DFT results

| Crystal | Symmetry | Case | Theory | Remark | Result |
|---|---|---|---|---|---|
| AgAsO2 | C2, No. 5 | uniaxial strain ∥ [001]: +1.5% | DFT-PBEsol | - | lowest optical phonon frequency at Γ (imaginary shown as negative) 49.49 cm⁻¹; mean clamped-ion dielectric constant 4.621; n_avg (long-wavelength limit, mean over directions) 2.150 |
| AuGeN | P6_3mc, No. 186 | - | PET-OMat-S (machine-learned potential) | doubtful: it relaxed to a cell whose proportions differ from the given one's by over 8% | lowest optical phonon frequency at Γ (imaginary shown as negative) -39.48 cm⁻¹ |
| AlN | - | constrained to the WN lattice | PET-MAD-S 1.6 (machine-learned potential) | - | lowest optical phonon frequency at Γ (imaginary shown as negative) 131.0 cm⁻¹ |
| Ga4Se3S | P3m1, No. 156 | - | PBE+D3(BJ) | - | lowest optical phonon frequency at Γ (imaginary shown as negative) 21.15 cm⁻¹ |